BaMg2As2O8 (R-3, No. 148) was studied in r2SCAN meta-GGA, where its static ε_r equals 10.

Within r2SCAN meta-GGA, LuSeO3F (P21/m, No. 11) is found to have a static ε_r of 8.

Sr3Fe2(SeO3)6 (R-3c) was studied in r²SCAN+U and HSE06, where its static ε_r equals 9.

In the lab, SiO2 (amorphous, fused quartz) shows a static permittivity of 3.9 (at 1 MHz). Within r2SCAN meta-GGA, SiO2 (Cmc21, No. 36) is found to have a static ε_r of 3.